[DFT-r2SCAN] Ca-Pt-Zn compound Ca3Pt2Zn9 (space group Immm, orthorhombic): N(EF) = 0.39 per eV per atom
[DFT-r2SCAN] Tm3Ir (space group Pnma): N(EF) = 0.73 per eV per atom
[DFT-r2SCAN] SrMgSn3 (space group I-4m2): N(EF) = 0.44 per eV per atom
[DFT-r2SCAN] Ba-Mg-Au-Al compound BaMgAu2Al (space group I-4m2, tetragonal): N(EF) = 0.47 per eV per atom